Relaxed structures from a DFT study of interstitial Si in MgZnSe2 (P-4m2)

They can include metastable forms and reference structures, such as a clean host or a free molecule. Learned potentials proposed many of the starting structures, and made any amorphous part.

A periodic cell (Mg12Se24SiZn12, charge +4), relaxed in DD-RSH-CAM with forces of up to 0.14 eV/Å left:
49
Lattice="-4.0806 -8.1612 -5.8158 4.0806 -8.1612 5.8158 -8.1612 4.0806 5.8158" pbc="T T T"
Si -4.086 -8.174 -5.608
Zn -6.206 -6.187 -2.788
Se -6.144 -4.118 -1.495
Se -2.068 -12.136 -1.391
Se -6.09 -8.195 -1.436
Se -2.03 -8.168 -1.394
Se -2.08 -4.204 -1.431
Mg -8.153 -8.09 -0.038
Mg -0.04 -4.087 0.035
Mg -0.023 -12.26 0.068
Mg -4.137 -12.19 0.07
Mg -4.066 -8.172 0.094
Mg 0.024 -8.176 0.082
Mg -4.138 -4.134 0.052
Mg -8.042 -4.101 0.15
Se -0.005 -14.473 1.507
Se -4.102 -2.066 1.51
Se -8.165 -2.009 1.519
Se 0.011 -1.879 1.491
Se -4.071 -10.21 1.616
Se -0.005 -10.227 1.592
Se -8.163 -6.167 1.554
Se -4.081 -6.138 1.566
Se 0.023 -6.111 1.565
Zn 1.979 -10.505 2.905
Zn -6.051 -9.846 2.892
Zn -6.105 -6.086 2.929
Zn -2.048 -6.111 2.92
Zn 1.977 -5.812 2.915
Zn -6.13 -2.095 2.907
Zn -2.145 -1.985 2.939
Zn -2.028 -10.199 3.014
Zn -10.102 -6.039 3.011
Zn -10.1 -2.145 2.989
Se -1.95 -8.128 4.337
Se -6.179 -4.081 4.326
Se -1.961 -4.041 4.255
Se -6.139 -8.052 4.44
Se -6.155 -0.112 4.399
Se -6.318 -12.252 4.636
Se 2.242 -8.172 4.593
Mg -4.056 -4.062 5.578
Mg -4.011 -8.23 5.751
Mg -0.068 -8.14 5.976
Se -4.078 -6.102 7.328
Se -4.074 -2.041 7.349
Se -0.025 -6.064 7.399
Zn -1.998 -6.427 8.727
Mg -4.054 -4.074 8.727

A periodic cell (Mg12Se24SiZn12, charge +3, net moment 1 μB), relaxed in DD-RSH-CAM with forces of up to 0.17 eV/Å left:
49
Lattice="-4.0806 -8.1612 -5.8158 4.0806 -8.1612 5.8158 -8.1612 4.0806 5.8158" pbc="T T T"
Si -4.086 -8.153 -5.598
Zn -6.171 -6.17 -2.786
Se -6.109 -4.099 -1.483
Se -2.059 -12.208 -1.441
Se -6.108 -8.186 -1.421
Se -2.036 -8.166 -1.406
Se -2.06 -4.125 -1.449
Mg -0.025 -12.299 0.042
Mg -8.155 -8.131 0.02
Mg -0.02 -4.027 0.022
Mg -4.103 -12.215 0.051
Mg -4.072 -8.16 0.086
Mg 0.016 -8.168 0.065
Mg -8.021 -4.088 0.148
Mg -4.099 -4.113 0.058
Se -0.049 -10.248 1.518
Se -0.037 -6.078 1.5
Se -4.087 -2.058 1.535
Se -8.154 -2.006 1.54
Se 0.029 -1.901 1.549
Se 0.029 -14.416 1.577
Se -4.057 -10.211 1.57
Se -8.162 -6.155 1.558
Se -4.096 -6.128 1.561
Zn 1.901 -10.373 2.917
Zn -6.114 -6.11 2.94
Zn -2.059 -6.115 2.919
Zn 1.892 -5.965 2.928
Zn -6.117 -2.069 2.935
Zn -2.037 -10.2 2.983
Zn -5.994 -10.029 2.975
Zn -10.109 -6.07 3.024
Zn -10.095 -2.1 3.02
Zn -2.116 -1.997 2.967
Se 1.975 -8.173 4.343
Se -2.023 -8.137 4.334
Se -6.158 -4.084 4.335
Se -1.98 -4.06 4.286
Se -6.137 -8.107 4.409
Se -6.127 -0.059 4.389
Se -6.121 -12.245 4.469
Mg -4.059 -4.075 5.656
Mg -4.052 -8.194 5.803
Mg -0.1 -8.169 5.933
Se -4.061 -6.094 7.382
Se 0.034 -6.101 7.358
Se -4.073 -2.071 7.393
Zn -1.908 -6.284 8.786
Mg -4.084 -4.085 8.832

A periodic cell (Mg12Se24SiZn12, charge +2), relaxed in DD-RSH-CAM with forces of up to 0.12 eV/Å left:
49
Lattice="-4.0806 -8.1612 -5.8158 4.0806 -8.1612 5.8158 -8.1612 4.0806 5.8158" pbc="T T T"
Zn -6.182 -6.148 -2.855
Se -2.058 -8.14 -1.618
Se -6.155 -8.159 -1.472
Se -6.106 -4.08 -1.535
Se -2.045 -12.469 -1.363
Se -2.049 -3.84 -1.355
Mg -8.157 -4.099 -0.078
Mg -4.133 -8.171 0.005
Mg -4.148 -4.069 0.063
Se -0.06 -10.227 1.439
Se -0.056 -6.093 1.439
Se -4.093 -10.199 1.486
Se -8.183 -6.117 1.547
Se -4.088 -6.141 1.488
Se -8.168 -2.071 1.54
Se -4.086 -2.017 1.527
Se 0.09 -14.405 1.609
Se 0.072 -1.878 1.603
Si -10.397 -4.059 1.752
Zn -6.138 -10.206 2.87
Zn -2.068 -10.19 2.891
Zn -6.083 -6.144 2.932
Zn -2.06 -6.131 2.899
Zn -6.087 -2.035 2.956
Zn -2.105 -2.021 2.972
Zn -10.081 -6.49 3.064
Zn -10.052 -1.655 3.078
Se 1.856 -8.163 4.224
Se -6.17 -12.254 4.285
Se -6.128 -8.196 4.295
Se -2.084 -8.167 4.289
Se -6.102 -4.095 4.291
Se -2.035 -4.086 4.285
Se -6.135 0.017 4.321
Mg 3.902 -8.147 5.568
Mg -8.092 -8.233 5.844
Mg -4.101 -8.177 5.796
Mg -0.096 -8.154 5.832
Mg -8.101 -4.078 5.792
Mg -4.065 -4.1 5.803
Mg -4.119 -0.015 5.833
Mg -0.068 -4.097 5.861
Mg -8.101 0.091 5.866
Se -4.095 -6.146 7.298
Se -0.005 -6.133 7.34
Se -4.1 -2.058 7.304
Zn -6.165 -6.073 8.615
Zn -6.17 -2.09 8.621
Zn -2.064 -6.143 8.699

A periodic cell (Mg12Se24SiZn12, charge +1, net moment 1 μB), relaxed in DD-RSH-CAM:
49
Lattice="-4.0806 -8.1612 -5.8158 4.0806 -8.1612 5.8158 -8.1612 4.0806 5.8158" pbc="T T T"
Zn -6.226 -6.013 -2.897
Zn -2.089 -5.841 -2.86
Se -6.142 -8.131 -1.61
Se -2.234 -7.955 -1.475
Se -6.259 -4.027 -1.452
Se -1.992 -12.436 -1.427
Se -2.105 -3.899 -1.424
Mg -0.073 -16.181 -0.083
Mg -4.123 -12.169 -0.017
Mg -0.052 -8.137 -0.041
Mg -4.198 -4.031 0.007
Mg -0.02 -3.986 0.007
Mg -4.275 -8.102 0.066
Mg -8.329 -4.115 0.098
Se -7.657 -6.298 1.305
Se 0.024 -6.072 1.437
Se -4.088 -10.16 1.491
Se -0.063 -10.159 1.471
Se -3.946 -6.06 1.5
Se -4.206 -1.999 1.509
Se -0.192 -1.895 1.531
Se -0.058 -14.24 1.578
Se -8.231 -2.048 1.572
Si -10.505 -4.704 2.121
Zn -9.414 -6.773 2.837
Zn -6.112 -10.213 2.89
Zn -2.068 -10.186 2.929
Zn 1.994 -10.14 2.856
Zn -1.945 -6.109 2.912
Zn -6.195 -2.016 2.947
Zn -2.233 -2.037 2.938
Zn -5.855 -6.141 3.002
Se -6.182 -12.247 4.277
Se -6.102 -8.193 4.329
Se 1.964 -8.153 4.288
Se -2.049 -8.138 4.301
Se -6.158 -4.083 4.314
Se -2.063 -4.065 4.299
Se -6.17 0.049 4.317
Mg -4.066 -0.144 5.675
Mg -4.061 -8.211 5.829
Mg -0.041 -8.123 5.827
Mg -4.101 -4.125 5.807
Mg -8.097 -8.163 5.88
Se -4.125 -6.154 7.299
Se -0.048 -6.059 7.282
Se -4.067 -2.074 7.29
Zn -6.114 -2.139 8.641
Zn -2.082 -6.1 8.677

A periodic cell (Mg12Se24SiZn12), relaxed in DD-RSH-CAM with forces of up to 0.18 eV/Å left:
49
Lattice="-4.0806 -8.1612 -5.8158 4.0806 -8.1612 5.8158 -8.1612 4.0806 5.8158" pbc="T T T"
Se -4.232 -6.328 -4.176
Zn -6.356 -6.186 -2.907
Si -3.062 -6.544 -1.999
Se -6.178 -4.133 -1.56
Se -6.236 -8.246 -1.543
Se -1.893 -3.642 -1.509
Se -2.03 -12.369 -1.405
Se -2.289 -8.69 -1.296
Mg -4.001 -4.458 -0.274
Mg -0.119 -8.204 -0.041
Mg -8.174 -4.088 -0.018
Mg -0.057 -0.111 0.01
Mg -4.318 -8.16 0.113
Mg -0.009 -12.371 0.159
Se -7.742 -1.909 1.21
Se -3.953 -2.266 1.317
Se -0.056 -6.125 1.409
Se -0.062 -10.224 1.492
Se -8.16 -6.119 1.506
Se -4.213 -10.251 1.575
Se -4.156 -6.151 1.63
Se 0.049 -2.096 1.552
Zn -5.853 -2.06 2.812
Zn -2.049 -2.111 2.848
Zn -2.122 -10.234 2.888
Zn -10.163 -6.385 2.876
Zn -2.041 -6.11 2.877
Zn 1.963 -6.107 2.871
Zn -9.352 -1.514 2.866
Zn -6.218 -10.229 2.973
Zn -6.183 -6.12 2.998
Se -1.996 -8.162 4.219
Se -6.117 -0.034 4.235
Se 2.001 -8.052 4.325
Se -2.059 -4.097 4.297
Se -6.219 -4.021 4.296
Se -6.178 -12.274 4.356
Se -6.204 -8.184 4.382
Mg -4.036 -7.989 5.658
Mg -4.126 -3.989 5.749
Mg -0.037 -8.275 5.815
Mg -0.052 -4.086 5.834
Mg -8.103 0.038 5.799
Mg -4.135 0.006 5.807
Se -4.121 -6.02 7.238
Se -0.149 -6.185 7.261
Se -4.142 -2.01 7.328
Zn -6.159 -5.855 8.611
Zn -2.132 -6.112 8.704

A periodic cell (Mg12Se24SiZn12, charge -1, net moment 1 μB), relaxed in DD-RSH-CAM with forces of up to 0.10 eV/Å left:
49
Lattice="-4.0806 -8.1612 -5.8158 4.0806 -8.1612 5.8158 -8.1612 4.0806 5.8158" pbc="T T T"
Zn -6.009 -6.082 -3.002
Zn -2.053 -10.166 -2.905
Se -1.996 -12.224 -1.57
Se -6.166 -4.05 -1.608
Se -6.275 -8.054 -1.523
Se -2.061 -8.135 -1.5
Se -2.118 -4.14 -1.486
Mg -4.085 -12.088 -0.179
Mg -4.16 -8.07 -0.091
Mg -8.229 -4.053 -0.146
Mg -4.172 -4.024 -0.058
Mg -0.025 -12.172 0.042
Mg -0.059 -8.225 0.082
Mg -0.279 -4.156 0.253
Se 0.085 -14.321 1.428
Se -4.106 -10.105 1.393
Se -8.213 -2.041 1.414
Se -4.136 -6.065 1.462
Se -8.222 -6.028 1.451
Se -4.134 -1.989 1.466
Se 0.111 -10.217 1.566
Se -0.095 -2.01 1.648
Se -0.096 -6.225 1.685
Zn -1.992 -10.184 2.723
Zn -6.202 -2.258 2.745
Zn -6.136 -9.951 2.8
Zn -6.179 -6.117 2.848
Zn -10.186 -2.051 2.894
Zn -2.161 -6.152 2.979
Zn -2.149 -1.966 2.965
Se -6.113 -11.933 4.157
Se -2.097 -8.229 4.283
Se 2.131 -8.209 4.279
Se -6.153 -8.053 4.309
Se -6.213 -4.167 4.296
Se -2.145 -4.038 4.29
Si -6.646 1.462 4.45
Se -6.399 -0.85 4.738
Mg 0.026 -8.193 5.657
Mg -4.285 0.119 5.746
Mg -4.105 -8.121 5.79
Mg -4.181 -3.968 5.792
Mg -8.058 3.981 5.76
Se 0.302 -6.037 6.98
Se -3.884 -6.037 7.155
Se -4.096 -1.924 7.275
Zn -1.626 -5.802 8.342
Zn -6.09 -2.071 8.722
Zn -4.895 -6.241 9.4

A periodic cell (Mg12Se24SiZn12, charge -2), relaxed in DD-RSH-CAM with forces of up to 0.11 eV/Å left:
49
Lattice="-4.0806 -8.1612 -5.8158 4.0806 -8.1612 5.8158 -8.1612 4.0806 5.8158" pbc="T T T"
Zn -4.606 -6.03 -2.182
Se -2.187 -8.573 -1.604
Se -6.081 -4.096 -1.555
Se -6.052 -8.081 -1.494
Se -2.108 -12.327 -1.43
Si -2.34 -5.71 -1.157
Se -2.266 -3.254 -1.185
Mg -8.164 -4.268 -0.185
Mg -0.325 -7.903 -0.098
Mg -0.264 -4.308 -0.053
Mg -0.078 -12.266 0.053
Mg -4.033 -8.015 0.058
Mg -4.216 -4.086 0.195
Se 0.026 -14.463 1.234
Se -7.975 -2.192 1.249
Se -0.147 -10.087 1.349
Se -8.197 -6.216 1.449
Se -4.106 -10.162 1.521
Se -0.053 -2.227 1.466
Se 0.003 -6.139 1.681
Se -4.107 -1.995 1.67
Se -4.223 -6.101 1.785
Zn -10.042 -2.307 2.489
Zn 1.864 -9.991 2.694
Zn -10.267 -6.411 2.793
Zn -6.156 -10.231 2.876
Zn -2.056 -10.199 2.917
Zn -6.29 -6.124 3.047
Zn -2.073 -6.08 3.011
Zn -6.169 -2.028 2.963
Zn -1.985 -1.971 2.968
Se -6.183 -12.322 4.218
Se -6.232 -8.222 4.34
Se -2.041 -8.174 4.341
Se 1.976 -8.109 4.286
Se -6.287 0.007 4.338
Se -6.31 -4.043 4.392
Se -2.086 -4.023 4.382
Mg -4.13 -8.208 5.747
Mg -4.094 -0.028 5.678
Mg -8.221 3.833 5.719
Mg -4.186 -4.092 5.786
Mg -0.015 -8.146 5.9
Mg -0.07 -4.146 5.936
Se -4.191 -6.163 7.248
Se -4.114 -2.033 7.271
Se 0.023 -6.156 7.401
Zn -2.065 -6.193 8.585
Zn -6.086 -2.026 8.769

A periodic cell (Mg12Se24SiZn12, charge +1, atomic moments summing to 0.5 μB), relaxed in r2SCAN+rVV10:
49
Lattice="-4.0806 -8.1612 -5.8158 4.0806 -8.1612 5.8158 -8.1612 4.0806 5.8158" pbc="T T T"
Zn -6.418 -6.161 -2.885
Si -3.386 -6.425 -2.108
Se -6.189 -8.229 -1.552
Se -2.043 -12.315 -1.457
Se -2.153 -8.388 -1.501
Se -6.192 -4.116 -1.543
Se -1.883 -3.574 -1.346
Mg -4.071 -4.288 -0.113
Mg -0.054 -0.182 -0.055
Mg -0.041 -8.186 0.006
Mg -8.218 -4.119 0.02
Mg 0 -12.309 0.056
Mg -4.218 -8.234 0.096
Se -4.036 -2.181 1.438
Se -7.959 -1.979 1.427
Se -0.245 -14.474 1.51
Se -0.049 -10.24 1.522
Se -8.154 -6.15 1.544
Se -0.027 -6.148 1.504
Se -4.154 -10.288 1.563
Se -4.101 -6.183 1.59
Se 0.026 -2.072 1.611
Zn -6.183 -10.242 2.932
Zn -2.098 -10.235 2.902
Zn -10.172 -6.31 2.888
Zn -2.039 -6.145 2.915
Zn 2.015 -6.088 2.881
Zn -5.957 -2.063 2.906
Zn -2.074 -2.118 2.89
Zn -6.134 -6.152 2.959
Zn -9.53 -1.252 2.973
Se -2.009 -8.196 4.247
Se -6.166 -12.28 4.31
Se -6.155 -8.215 4.326
Se 1.991 -8.048 4.299
Se -6.171 -4.081 4.295
Se -2.068 -4.121 4.286
Se -6.1 -0.031 4.275
Mg -4.042 -8.091 5.721
Mg -0.029 -8.249 5.825
Mg -4.109 -4.065 5.79
Mg -0.052 -4.123 5.811
Mg -4.094 -0.019 5.835
Mg -8.02 0.016 5.919
Se -0.171 -6.185 7.294
Se -4.128 -6.101 7.303
Se -4.117 -2.056 7.345
Zn -6.158 -5.858 8.621
Zn -2.136 -6.141 8.738

A periodic cell (Mg12Se24SiZn12, charge -1, atomic moments summing to 0.5 μB), relaxed in r2SCAN+rVV10:
49
Lattice="-4.0806 -8.1612 -5.8158 4.0806 -8.1612 5.8158 -8.1612 4.0806 5.8158" pbc="T T T"
Zn -4.86 -6.244 -2.205
Se -2.017 -3.748 -1.68
Se -6.027 -4.134 -1.56
Se -2.133 -12.342 -1.538
Se -6.193 -8.216 -1.512
Si -2.568 -6.697 -1.38
Se -2.318 -9.028 -1.102
Mg -8.136 -4.106 -0.157
Mg -0.208 -8.039 -0.071
Mg -3.968 -4.183 -0.065
Mg -0.099 -12.128 -0.023
Mg -4.357 -8.229 0.25
Se -7.873 -1.95 1.198
Se 0.199 -14.197 1.361
Se -3.995 -2.085 1.445
Se -0.05 -2.038 1.44
Se -0.016 -10.081 1.479
Se -8.219 -6.068 1.486
Se -0.062 -6.029 1.474
Se -4.173 -10.298 1.695
Se -4.177 -6.083 1.668
Zn -9.787 -1.737 2.555
Zn -10.281 -6.359 2.745
Zn 1.985 -6.12 2.842
Zn -6.006 -1.999 2.811
Zn -2.011 -10.232 2.905
Zn -2.056 -6.09 2.914
Zn -2.025 -2.053 2.897
Zn -6.237 -10.229 2.975
Zn -6.232 -6.048 2.964
Se -2 -8.147 4.23
Se -6.166 0.027 4.189
Se -6.18 -12.307 4.261
Se -6.229 -8.12 4.274
Se 2.007 -8.047 4.288
Se -2.062 -4.056 4.296
Se -6.28 -3.972 4.269
Mg -4.089 -8.007 5.641
Mg -4.164 -3.989 5.722
Mg -8.223 0.032 5.676
Mg 4.058 -8.12 5.79
Mg -4.17 0.055 5.756
Mg -0.029 -8.098 5.854
Mg -0.064 -4.142 5.895
Se -4.11 -6.022 7.226
Se -4.133 -1.987 7.297
Se 0.088 -6.139 7.389
Zn -2.001 -6.108 8.537
Zn -6.133 -5.856 8.613

A periodic cell (Mg12Se24SiZn12, charge -1, atomic moments summing to 0.5 μB), relaxed in r2SCAN+rVV10:
49
Lattice="-4.0806 -8.1612 -5.8158 4.0806 -8.1612 5.8158 -8.1612 4.0806 5.8158" pbc="T T T"
Zn -4.84 -6.027 -2.209
Se -2.045 -8.528 -1.631
Se -6.154 -4.045 -1.586
Se -2.078 -12.366 -1.507
Se -6.047 -8.11 -1.524
Si -2.554 -5.553 -1.378
Se -2.285 -3.224 -1.141
Mg -8.216 -4.251 -0.175
Mg -0.107 -8.172 -0.081
Mg -0.18 -4.17 -0.073
Mg -0.03 -12.334 -0.01
Mg -3.998 -8.063 -0.022
Mg -4.345 -3.981 0.206
Se 0.188 -14.44 1.349
Se -7.871 -2.184 1.265
Se -0.091 -10.223 1.429
Se -4.093 -10.157 1.484
Se -8.159 -6.208 1.454
Se -0.059 -6.166 1.493
Se 0.019 -2.145 1.482
Se -4.142 -6.099 1.661
Se -4.071 -1.937 1.688
Zn -9.823 -2.4 2.564
Zn -6.144 -10.22 2.832
Zn -10.2 -6.397 2.812
Zn -2.081 -10.166 2.886
Zn -6.194 -6.155 2.943
Zn -2.051 -6.089 2.945
Zn -1.943 -1.99 2.931
Zn -6.099 -2.017 2.981
Se -6.199 -12.292 4.179
Se 1.963 -8.057 4.232
Se -6.179 -8.21 4.264
Se -2.034 -8.148 4.283
Se -6.184 -4.09 4.296
Se -2.026 -4.048 4.303
Se -6.253 0.021 4.29
Mg -4.113 -8.204 5.735
Mg -4.088 -0.03 5.681
Mg -8.224 3.931 5.713
Mg -4.101 -4.114 5.765
Mg -0.027 -8.102 5.879
Mg -0.029 -4.145 5.889
Se -4.159 -6.175 7.269
Se -4.109 -2.046 7.253
Se 0.053 -6.125 7.404
Zn -6.223 -5.883 8.525
Zn -2.027 -6.162 8.575
Zn -6.145 -2.022 8.638
